Calculated properties

crystal; space group; case; functional; remark; result
amorphous InGaZnO_x (In/Ga/Zn molar ratio 2/1/3); -; "O atom (bonded to 2 In and 1 Ga; 2.96 Å from the defect) at an O vacancy (charge 0; the missing O was bonded to 3 In and 1 Zn; nearest metals In at 1.9 Å, Zn at 2.3 Å, In at 2.4 Å, In at 2.5 Å and Zn at 2.8 Å)"; DFT (r2SCAN); "not checked against measurements; a learned potential made the glass; it may ionize in a larger cell; with the core hole its sign may differ"; "ΔE_B(O 1s, initial state) with respect to the pristine-film O average 0.13 eV; O 1s binding energy shift in the initial-state approximation, relative to the same atom without the defect 0.08 eV"
single Mg adatom at a square-microfacet (A-type) step on the Al(111) surface; -; -; transition-state theory on RPBE with r2SCAN+rVV10's prefactor; "the same calculation in r2SCAN+rVV10 missed its lab check on barriers; only a scale, as the barrier is under 3 kT"; hop frequency per pathway for crossing the descending step at 400 °C 1.2e+11 s⁻¹
Ru(C6H6)(tmm) adsorbed on Ru(0001) precovered with 10.1 H per nm²; -; 1.59 nm² cell, tmm: trimethylenemethane; optB88-vdW//rev-vdW-DF2; "the same calculation in rev-vdW-DF2 missed its lab check on clean surfaces; the search may have missed a lower arrangement of the layer"; "binding energy to the surface (negative if bound) -1.39 eV; adsorption energy difference from the bare surface (positive if weaker) 0.25 eV"
amorphous HfO2 on amorphous In3GaZn2O8; -; "Zn atom (bonded to 4 O at 1.90 to 2.12 Å; 4.0 Å from the defect's centre; 2.1 Å into the amorphous In3GaZn2O8 from the interface) at an O vacancy with added 2 H (charge +4; 0.7 Å into the amorphous HfO2 from the interface) in a stack"; r2SCAN ΔSCF on HSE06 geometries; "atoms' shifts narrowly missed their lab check; one small model of the interface; includes a wider rearrangement of the stack; the passivant doesn't stay bonded at the defect"; ΔE_B(Zn 2p) relative to the same atom in the defect-free system 0.80 eV
zinc-blende InP; -; complex of substitutional carbon on the phosphorus site and a phosphorus antisite on the indium site (C_P–P_In), charge 0, spin 1/2, about Cs symmetry, nucleus: P with 1 C at 1.79 Å and 2 P at 2.37 to 2.38 Å, part of the defect, 2.6 Å from the atom with the most spin; r2SCAN on HSE06 geometries; the isotropic part lacks core polarization; "isotropic hfcc a(³¹P) 2256 MHz; b(³¹P) (A∥ = a + 2b) 37.3 MHz"
Al3 Ga1 P4; P-43m, #215; substitutional potassium on the gallium site (K_Ga), atomically ordered alloy, growth limit most favourable to defect formation, potassium and gallium chemical potentials of -0.84 and -0.66 eV, respectively, measured from the elements; r2SCAN with HSE06 band edges; "not converged with the cell's size; not checked against measurements"; "formation energy in the +2 charge state with the Fermi level at the valence band maximum 3.84 eV; formation energy in the +1 charge state with the Fermi level at the valence band maximum 3.79 eV; formation energy in the 0 charge state with the Fermi level at the valence band maximum 4.39 eV; formation energy in the -2 charge state with the Fermi level at the valence band maximum 6.85 eV"
sapphire (Al2O3); -; complex of substitutional lanthanum on the aluminum site and the oxygen self-interstitial (La_Al–O_i), charge +2, spin 1, about C1 symmetry, nucleus: O with 3 Al at 1.85 to 1.94 Å, 1 O at 2.10 Å and 1 La at 2.25 Å, 2.1 Å from the atom with the most spin; r2SCAN on HSE06 geometries; in a test radical the isotropic part was over 25% off the all-electron value; "Fermi contact hyperfine coupling a_iso of ¹⁷O -42.1 MHz; axial component of the ¹⁷O hyperfine tensor, (A∥ − A_iso)/2 -27.8 MHz"
amorphous gallium zinc oxide with an atomic Ga:Zn ratio of 1:1; -; Zn atom (bonded to 4 O at 1.86 to 2.11 Å), pristine, quenched model 4; LAK on r2SCAN geometries; "such values missed their lab check; a learned potential made the glass"; C_Q(⁶⁷Zn) -32.7 MHz
SiO2/Si0.75Ge0.25(110) strained to Si; -; Si dangling bond (backed by three Si, a centre of the Pb family) near the interface, 0.9 Å into the Si0.75Ge0.25 from interface 1, total charge 0, reaction: Si-H + H′2 → Si-H′ + HH′; r2SCAN+rVV10; "one path at one site in one model; the same calculation in HSE06 missed its lab check"; "activation energy of the forward reaction 2.61 eV; E_TS − E_FS 2.59 eV; energy difference between final and initial states, E_f − E_i 0.02 eV"
oxygen interstitial near the interface between orthorhombic Hf0.5Zr0.5O2(100) and amorphous SiO2; -; 0.4 Å into the orthorhombic Hf0.5Zr0.5O2 from interface 2, bonded to 1 Hf + 1 Si + 1 Zr at charge +2, bonded to 1 Hf + 1 Si + 1 Zr at charge -2, Fermi level at the VBM of orthorhombic Hf0.5Zr0.5O2, against O2 molecules; HISS; "one site in one model; its rebonding leaves an atom further out short of a bond; the defect moves or rebonds away from this site; its depth differs with its charge; not checked against measurements"; formation energy (q = +2) -3.24 eV
an interstitial N2 molecule in amorphous Ga2O3; -; mean over sites beside voids; DFT (r2SCAN); "a learned potential made the glass; not checked against measurements; a lower hop is often missed; one hop doesn't show how mobile it is"; smallest site-to-site hopping barrier of N2 (one hop, charge 0) 2.86 eV
amorphous gallium zinc oxide with an atomic Ga:Zn ratio of 2:1; -; "Ga atom (bonded to 4 O; 3.51 Å from the defect) at an O vacancy holding one H (charge -1; as H on metal; the missing O was bonded to 3 Ga; nearest metals Ga at 1.5 Å, Ga at 2.0 Å, Zn at 2.7 Å, Ga at 2.8 Å and Zn at 3.4 Å)"; HSE06 on r2SCAN geometries; "such values missed their lab check; a learned potential made the glass; metals trap two of the electrons"; C_Q(⁷¹Ga) 21.3 MHz